The 11 non-hydroxyl O atoms (those within 4 Å of the defect) at interstitial H (charge +1; as a hydroxyl; nearest metals In at 2.5 Å, In at 2.5 Å, Zn at 2.6 Å, In at 2.7 Å and In at 2.7 Å) in amorphous InGaZnO4 with a low mass density of 4.75 g cm⁻³ was studied in r2SCAN meta-GGA (remark: not checked against measurements; a learned potential made the glass; without the cell's charged background, about 0.2 eV higher per unit of positive charge), where its site-averaged initial-state O 1s CLBE shift relative to the same sites without the defect equals 0.30 eV.